Q: What does PBE0-D3(BJ)//ωB97X-D3(BJ) give for the reaction NbF4(NCO)(g) + e⁻ → NbF4(g) + NCO⁺(g) + 2e⁻ (remark: not checked against measurements)?
A: The thermodynamic threshold (T = 0 K) is 15.55 eV.

Task: estimate the CCSD(T)//ωB97X-D3(BJ) result for the gas-phase dissociative electron attachment e⁻ + ZnMe(OH) → ZnMe + OH⁻ (remark: not checked against measurements).
Answer: thermodynamic threshold (T = 0 K) 2.73 eV

Q: What does r²SCAN-D4//ωB97X-D3(BJ) give for the gas-phase ion-pair formation e⁻ + GeMeF3 → GeMeF2⁺ + F⁻ + e⁻ (remark: not checked against measurements)?
A: The thermodynamic threshold (T = 0 K) is 10.49 eV.

Q: What does r²SCAN-D4//ωB97X-D3(BJ) give for Cl⁺ fragment ion production via e⁻ + GeCl3(NCO) → GeCl2(NCO) + Cl⁺ + 2e⁻ in the gas phase (remark: not checked against measurements)?
A: The thermodynamic threshold (T = 0 K) is 16.77 eV.